Simulation summary

NbTa2Sb (P42/mmc), neutral niobium on the tantalum site (Nb_Ta), pure-element reservoirs, 32-atom supercell / r2SCAN+SOC (remark: doubtful: it includes the strain energy of another functional's geometry) / energy of formation -0.26 eV
alpha-PbO2-type SnO2 (Pbcn), beryllium dopant on a tin site (Be_Sn), on 1 of 8 sublattice sites / r2SCAN+rVV10 / cell spin magnetic moment 2 μB / maximum spin magnetic moment on a single atom 0.693 μB
ordered Ge0.375Sn0.625 (Fmm2) / LAK (remark: doubtful: it includes the strain energy of another functional's geometry) / E_f 0.08 eV/atom
(110) SnPd8 surface (I4/mmm), thickness t = 5.9 Å / hybrid DFT (HSE06) / average DOS within approximately ±0.2 eV of the Fermi level 0.476 states/eV per atom
LaHI2, neutral hydrogen-site vacancy (V_H) in a sheet, supercell of 64 atoms / DFT-PBEsol / electron affinity (EA) 3.58 eV
C15 Fe2La (Fd-3m) / DFT-PBEsol / average DOS within approximately ±0.4 eV of the Fermi level 1.119 states/eV per atom / spin polarization near the Fermi level -45.33 % / maximum spin magnetic moment on a single atom 1.919 μB
AgAuPdY (I-4m2) / r2SCAN+SOC / average DOS within approximately ±0.4 eV of the Fermi level 0.429 states/eV per atom
ordered Hf0.5Zr0.5Ge (R-3m), neutral hafnium-site vacancy (V_Hf), supercell of 52 atoms / r2SCAN+D3(BJ)-ATM / average DOS within approximately ±0.4 eV of the Fermi level 0.298 states/eV per atom
Cu5FeAg10 (Cm), two dopants in close proximity / DFT (LDA) (remark: doubtful: it includes the strain energy of another functional's geometry) / pair binding energy (negative = bound) -0.632 eV
(010) IrV2WO8 surface (Imm2), thickness t = 9.9 Å / HISS (remark: doubtful: this k-mesh is coarse for a metal) / E_vac − EF 5.87 eV
Sn2CaBr6 (C2/m) / rVV10 / calculated maximum gap around the Fermi energy 2.191 eV / calculated E_gap (HOMO-LUMO) 2.191 eV
RhIn2 (Fm-3m) / rMS-RPBEl / volume 21.1 Å^3/atom
Ta2Nb5V5 (P2/m) / PBEsol+DMFT / calculated E_gap 0.00 eV
Te2As2S (R-3m) / r2SCAN+D3(BJ) (remark: doubtful) / mh* (harmonic average over directions) 0.294 m_e
Fe6AlGaB (P-6) / MS-B86bl / calculated E_gap 0.00 eV
Mn4TiSc (F-43m), hafnium dopant on a scandium site (Hf_Sc), on 1 of 4 sublattice sites / DFT (r2SCAN) (remark: doubtful) / ΔE_sub -0.57 eV